Calculated properties

Task: estimate the r2SCAN+rVV10 result for sodium tetrafluoroaluminate (010)/CZTS(100).
Answer: interface dipole -0.115 eV